First-principles data

Zn2SnGeP4 in I-4, temperature: 300 / Boltzmann equation in r2SCAN+rVV10 / mean lattice thermal conductivity in r2SCAN with dispersion forces at 300 K 34.6 W/(m K) / lattice thermal conductivity in its worst direction at 300 K by the Boltzmann equation in r2SCAN 33.84 W/(m K) / ratio of the best direction's lattice thermal conductivity to the worst's at 300 K by the Boltzmann equation in r2SCAN 1.04 / mean width of the phonons, as a share of their frequency, at 300 K by the Boltzmann equation in r2SCAN 0.55 % / share of the lattice thermal conductivity that is tunnelling between modes at 300 K by the Boltzmann equation in r2SCAN 0.21 %
Be6Al4Si8C11N4 in P3m1, temperature: 300 / Boltzmann equation in r2SCAN+rVV10 / mean lattice thermal conductivity in r2SCAN with dispersion forces at 300 K 117.6 W/(m K) / mean width of the phonons, as a share of their frequency, at 300 K by the Boltzmann equation in r2SCAN 0.32 % / share of the lattice thermal conductivity that is tunnelling between modes at 300 K by the Boltzmann equation in r2SCAN 0.51 %
Pr2Sn2O7 in Fd-3m, temperature: 300 / Boltzmann equation in r2SCAN+rVV10 / mean lattice thermal conductivity in r2SCAN with dispersion forces at 300 K 6.7 W/(m K) / lattice thermal conductivity in its worst direction at 300 K by the Boltzmann equation in r2SCAN 6.66 W/(m K) / ratio of the best direction's lattice thermal conductivity to the worst's at 300 K by the Boltzmann equation in r2SCAN 1.00 / mean width of the phonons, as a share of their frequency, at 300 K by the Boltzmann equation in r2SCAN 2.50 % / share of the lattice thermal conductivity that is tunnelling between modes at 300 K by the Boltzmann equation in r2SCAN 6.00 %
AuIn3Te5 in R3, temperature: 300 / Boltzmann equation in r2SCAN+rVV10 / mean lattice thermal conductivity in r2SCAN with dispersion forces at 300 K 0.31 W/(m K) / lattice thermal conductivity in its worst direction at 300 K by the Boltzmann equation in r2SCAN 0.31 W/(m K) / ratio of the best direction's lattice thermal conductivity to the worst's at 300 K by the Boltzmann equation in r2SCAN 1.05 / mean width of the phonons, as a share of their frequency, at 300 K by the Boltzmann equation in r2SCAN 3.22 % / share of the lattice thermal conductivity that is tunnelling between modes at 300 K by the Boltzmann equation in r2SCAN 29.40 %